DFT results

Within r²SCAN, HgGaAlSiAs₄(1 0 0) surface in I4̄ is found to have a surface energy σ of 0.58 J/m². Within r²SCAN, RuGa₂Al in P4₂/mnm is found to have a computed bandgap of 0.31 eV.